wurtzite MgTe (space group P63mc) / r²SCAN+rVV10 / density: 3.77 g/cm³ / energy above competing phases: -493 meV/atom / cohesive energy: 3.19 eV/atom [lab value: density 3.86 g/cm³ (hexagonal); MgTe (phase not stated): cohesive energy 571 kJ/mol, or 2.96 eV per atom (heats of formation)]
Co4NaCsAs4 (space group No. 107) / r²SCAN / density: 5.60 g/cm³ / energy above competing phases: 25 meV/atom / cohesive energy: 3.53 eV/atom / states at Fermi level: 0.36 per eV per atom
Hf2Tl5F13 (space group No. 12) / PBE / density: 6.10 g/cm³ / cohesive energy: 4.72 eV/atom
ScCu3GeSe4 (space group No. 215) / r²SCAN / density: 4.98 g/cm³ / cohesive energy: 3.79 eV/atom
Nb3TiO6 (space group No. 148) / r²SCAN / density: 5.37 g/cm³ / energy above competing phases: -65 meV/atom / cohesive energy: 6.89 eV/atom
rhenium(IV) chloride (space group No. 64) / r²SCAN+rVV10 / density: 4.77 g/cm³ / cohesive energy: 3.48 eV/atom
InAu2La2Sb (space group No. 122) / PBE / density: 8.72 g/cm³ / energy above competing phases: 28 meV/atom / cohesive energy: 4.13 eV/atom
In2LuLi (space group No. 225) / r²SCAN / density: 7.57 g/cm³ / energy above competing phases: 16 meV/atom / cohesive energy: 3.10 eV/atom / states at Fermi level: 0.25 per eV per atom
KNa2BiF6 (space group Pmn21) / r²SCAN+rVV10 / density: 4.65 g/cm³ / energy above competing phases: 37 meV/atom / cohesive energy: 3.97 eV/atom
rutile-type vanadium difluoride / r²SCAN+U+rVV10 / density: 3.98 g/cm³ / energy above competing phases: -142 meV/atom [lab value: density 3.96 g/cm³ (293 K)]
AuNaTe (space group No. 63) / rev-vdW-DF2 / density: 6.54 g/cm³ / energy above competing phases: 32 meV/atom
SnIrLa (space group No. 189) / r²SCAN / density: 10.80 g/cm³ / energy above competing phases: -72 meV/atom / cohesive energy: 5.66 eV/atom / states at Fermi level: 0.70 per eV per atom
AuCuBa2O2 (space group No. 166) / r²SCAN / density: 6.03 g/cm³ / energy above competing phases: 152 meV/atom / cohesive energy: 4.55 eV/atom
SnGaNb6 (space group No. 200) / r²SCAN / density: 8.63 g/cm³ / energy above competing phases: 38 meV/atom / cohesive energy: 5.80 eV/atom / states at Fermi level: 1.16 per eV per atom
Nb4YN5 (space group No. 166) / r²SCAN / density: 7.80 g/cm³ / energy above competing phases: 50 meV/atom / cohesive energy: 6.79 eV/atom / states at Fermi level: 0.09 per eV per atom
calcium perrhenate (space group No. 164) / optB86b-vdW / density: 5.02 g/cm³ [lab value: CaRe2O8 (phase not stated): density 4.94 g/cm³]
Li3CrMnP2 (space group Pmm2) / r²SCAN / density: 3.12 g/cm³ / energy above competing phases: 70 meV/atom / cohesive energy: 3.22 eV/atom
IrThAs (space group No. 186) / PBE / density: 12.95 g/cm³ / energy above competing phases: -55 meV/atom / cohesive energy: 6.60 eV/atom / states at Fermi level: 0.23 per eV per atom
Li4WO5 (space group P-1) / PBE / density: 5.28 g/cm³ / energy above competing phases: -63 meV/atom / cohesive energy: 5.26 eV/atom
Tc2MnBaO6 (space group No. 26) / r²SCAN+U / density: 6.63 g/cm³ / energy above competing phases: 116 meV/atom
SnCrCs2Cl6 (space group No. 139) / r²SCAN+U / density: 3.57 g/cm³ / energy above competing phases: 31 meV/atom
RuCrCa2O6 (space group No. 148) / r²SCAN+U / density: 4.93 g/cm³ / energy above competing phases: 19 meV/atom
InN3 (space group No. 166) / r²SCAN / density: 3.20 g/cm³ / energy above competing phases: 548 meV/atom / cohesive energy: 3.70 eV/atom
BaLuCuSe3 (space group Cmcm) / r²SCAN / density: 6.73 g/cm³ / energy above competing phases: -56 meV/atom / cohesive energy: 4.77 eV/atom